First-principles data

Sr2Au4In3 in Cmce by DFT-r2SCAN -> real part of the dielectric function at 633 nm -18, imaginary part of the dielectric function at 633 nm 16